a SrMg2As2(10-11)/Ge3N4(10-10) heterostructure was studied in r2SCAN+rVV10 with HSE06 band edges, where its valence offset (film less substrate) equals 1.83 eV and its conduction offset (film less substrate) equals -0.14 eV. a film of WC(10-11) on La2GeI2(0001) was studied in r2SCAN+rVV10, where its shortest distance across equals 2.88 Å and its interface dipole equals -0.17 eV. Within r2SCAN+rVV10, Ir(001) on ReB2(11−20) (rhenium diboride structure) is found to have a work of separation of 5.89 J/m², a work of adhesion (at most twice the metal's surface energy) of 5.89 J/m², a contact angle of 49 degrees and a spacing of 1.93 Å. a film of ZrRu(111) on hexagonal MoTe2(0001) was studied in r2SCAN+rVV10 (remark: this method failed a lab check: work of separation), where its work of separation equals 1.70 J/m². Within a dielectric-dependent hybrid + SOC, a SrHfO3/BaHf0.5Ti0.5O3 heterostructure (substrate: SrHfO3(001)) is found to have a hole barrier from the first layer into the second of -0.461 eV, a calculated first layer's gap of 6.437 eV and a calculated second layer's gap of 4.214 eV. Within r2SCAN+rVV10, a film of TaSb2(20-1) on InAs(110) (remark: this method failed a lab check: work of separation) is found to have a work of separation of 0.70 J/m². a KCl(100)/Ag3PO4(100) heterostructure was studied in r2SCAN+rVV10 with HSE06 band edges, where its valence offset (film less substrate) equals -1.98 eV and its conduction offset (film less substrate) equals 2.84 eV. crystalline Ta3AlC4 on amorphous HfO2 with 7 O/nm² between them was studied in r2SCAN (remark: a learned potential made the glass; this method failed its lab check), where its effective work function equals 3.832 eV. Within r2SCAN+rVV10, Fm-3m Cu(110) on P-3m1 SrZn2P2(0001) is found to have a shortest distance across of 2.31 Å and an interface dipole of 0.38 eV. Within r2SCAN+rVV10, Ag(001) on Sc2Si2O7(110) (thortveitite structure) (remark: this method failed a lab check: a work of adhesion's change between two substrates) is found to have a work of separation of 0.59 J/m², a work of adhesion (at most twice the metal's surface energy) of 0.59 J/m² and a contact angle of 123 degrees. Within r2SCAN+rVV10 with HSE06 band edges, Fm-3m SrCl2(111) on F-43m SiC(110) is found to have a valence offset (film less substrate) of -2.17 eV and a conduction offset (film less substrate) of 2.25 eV. a film of TiGe2(111) on BaCu2S2(001) was studied in r2SCAN+rVV10 (remark: this method failed a lab check: work of separation), where its work of separation equals 1.50 J/m². Within r2SCAN+rVV10, Pt3Sn(111) in contact with zinc blende-type BN(110) (remark: this method failed its lab check) is found to have a work of separation of 0.98 J/m², a work of adhesion (at most twice the metal's surface energy) of 0.98 J/m² and a contact angle of 115 degrees. Within r2SCAN+rVV10, P42/nmc ZrO2(100), distorted by relaxation, on Fm-3m TiC(100) (remark: it rests on a soft mode; an idealized interface; this method failed its lab check) is found to have an inverse interface capacitance with relaxed ions of 1.5 m²/F and an added equivalent oxide thickness with relaxed ions of 0.5 Å. P-3m1 HfTe2(0001) on P42/mnm SnO2(110) was studied in r2SCAN+rVV10 with HSE06 band edges (remark: this method failed a lab check: a barrier's change between two metals on one substrate), where its electron barrier equals -0.22 eV and its hole barrier equals 3.08 eV. Within r2SCAN with HSE06 band edges, the interface between crystalline Ir and a-HfO2, with 2 O/nm² at the interface (remark: a learned potential made the glass; doubtful) is found to have a hole barrier of 2.512 eV. Within r2SCAN with HSE06 band edges, the interface between PtSi and BP(110) (remark: this method failed a lab check: a barrier's change between two contacts on one III–V crystal; this method failed a lab check: a barrier's change between two nitrides or other such compounds on Si or Ge) is found to have an electron barrier of 1.44 eV and a hole barrier of 0.51 eV. Within r2SCAN+rVV10, a film of ZrSi2(001) on Cu2CdGeTe4(110) (remark: this method failed a lab check: work of separation) is found to have a work of separation of 1.19 J/m². Within r2SCAN+rVV10 with HSE06 band edges, Pnma TiSi(210) on P63mc ZnO(10-10) (remark: this method failed a lab check: a barrier's change between two metals on one substrate) is found to have an electron barrier of 0.02 eV and a hole barrier of 2.50 eV. a film of Fe3Al2Si4(010) on Ta2N(10-10) was studied in r2SCAN+rVV10, where its work of separation equals 3.50 J/m², its shortest distance across equals 1.93 Å and its contact potential equals -0.51 eV. a film of MgF2(110) on RbTmO2(0001) was studied in r2SCAN+rVV10, where its work of separation equals 0.17 J/m², its shortest distance across equals 3.44 Å and its interface dipole equals 1.13 eV. Within r2SCAN+rVV10, a film of YSb(100) on Y6WO12(01-12) is found to have a shortest distance across of 2.07 Å and an interface dipole of 0.71 eV. Within r2SCAN+rVV10 with HSE06 band edges, a WSi2(001) contact to InGaZnO4(11-20) (remark: this method failed a lab check: a barrier's change between two metals on one substrate) is found to have an electron barrier of -0.26 eV and a hole barrier of 3.25 eV. a film of Ir3Si(001) on YGe(001) was studied in r2SCAN+rVV10, where its work of separation equals 3.88 J/m², its shortest distance across equals 2.39 Å and its contact potential equals 2.02 eV. Within r2SCAN, the interface between YTe and ZnO(0001) is found to have an interface energy of -2.90 J/m². a film of Mg2SiO4(010) on Sc2O3(100) was studied in r2SCAN+rVV10, where its work of separation equals 2.39 J/m², its shortest distance across equals 1.93 Å and its interface dipole equals 0.56 eV. the interface between LaSi2 and InP(001) was studied in r2SCAN, where its interface energy equals -0.54 J/m². Within r2SCAN with HSE06 band edges, the interface between crystalline Mo and a-Al2O3, with 4.5 O/nm² at the interface (remark: a learned potential made the glass; doubtful) is found to have a hole barrier of 3.792 eV. Im-3m Ta(100) on I-42m Cu2ZnGeS4(001) was studied in r2SCAN+rVV10 (remark: this method failed a lab check: work of separation), where its work of separation equals 3.50 J/m². an AlP(110)/trigonal Si3N4(10-10) heterostructure was studied in r2SCAN+rVV10 with HSE06 band edges, where its valence offset (film less substrate) equals 1.30 eV and its conduction offset (film less substrate) equals -2.58 eV. Within r2SCAN+rVV10 with HSE06 band edges, a Zr(10-10) contact to LiCl(100) (remark: this method failed a lab check: a barrier's change between two metals on one substrate) is found to have an electron barrier of 2.39 eV and a hole barrier of 5.50 eV. Within r2SCAN+rVV10, P6/mmm TaB2(0001) on Pmc21 ScAlN2(010) [wurtzite (10-10)] is found to have a shortest distance across of 2.15 Å and an interface dipole of 3.07 eV.